{"compound": "CaPt2In7", "space_group": "I4/mmm", "system": "neutral V_In", "method": "r²SCAN", "change in net magnetic moment per vacancy [Bohr magnetons]": 0.00}
{"compound": "scheelite thorium germanate", "system": "neutral V_Ge", "method": "r²SCAN", "change in net magnetic moment per vacancy [Bohr magnetons]": 0.00}
{"compound": "CaRhTe3", "space_group": "P21/c", "system": "neutral V_Ca", "method": "r²SCAN", "change in net magnetic moment per vacancy [Bohr magnetons]": 0.00}
{"compound": "ScAl", "space_group": "P4", "system": "neutral V_Sc", "method": "r²SCAN", "change in net magnetic moment per vacancy [Bohr magnetons]": 0.21}
{"compound": "B14O", "space_group": "R3m", "system": "neutral V_B", "method": "r²SCAN", "change in net magnetic moment per vacancy [Bohr magnetons]": 1}
{"compound": "Ta3SiTe6", "space_group": "Pnma", "system": "neutral V_Te", "method": "r2SCAN+rVV10", "change in net magnetic moment per vacancy [Bohr magnetons]": 0.00}
{"compound": "Zr12Co15Al32", "space_group": "P4/mmm", "system": "neutral V_Co", "method": "r²SCAN", "change in net magnetic moment per vacancy [Bohr magnetons]": 5.74}
{"compound": "LiY2AgTe4", "space_group": "P3m1", "system": "neutral V_Te", "method": "r2SCAN+rVV10", "change in net magnetic moment per vacancy [Bohr magnetons]": 0.00}
{"compound": "In4AlN5", "space_group": "P21", "system": "neutral N vacancy", "method": "r²SCAN", "change in net magnetic moment per vacancy [Bohr magnetons]": 0.00}
{"compound": "Cs10Ag5MnTa4Te20", "space_group": "Fdd2", "system": "neutral V_Ag", "method": "r2SCAN+rVV10", "change in net magnetic moment per vacancy [Bohr magnetons]": -1}
{"compound": "La6Pd7Se3", "space_group": "P4/mmm", "system": "neutral V_Se", "method": "r²SCAN", "change in net magnetic moment per vacancy [Bohr magnetons]": 0.00}
{"compound": "MnTi3N4", "space_group": "P4/mmm", "system": "neutral V_N", "method": "r²SCAN", "change in net magnetic moment per vacancy [Bohr magnetons]": 0.00}
{"compound": "scandium(III) selenide (Sc2Se3)", "space_group": "R-3c", "system": "neutral V_Se", "method": "r2SCAN+rVV10", "change in net magnetic moment per vacancy [Bohr magnetons]": 1.51}
{"compound": "LiCoPt2", "space_group": "P4/mmm", "system": "neutral V_Co", "method": "r²SCAN", "change in net magnetic moment per vacancy [Bohr magnetons]": 2.27}
{"compound": "ZrSi2N4", "space_group": "P-3m1", "system": "neutral V_N", "method": "r²SCAN", "change in net magnetic moment per vacancy [Bohr magnetons]": 0.00}
{"compound": "Bi3PtGe2O11", "space_group": "Pc", "system": "neutral V_O", "method": "r²SCAN", "change in net magnetic moment per vacancy [Bohr magnetons]": 1.4}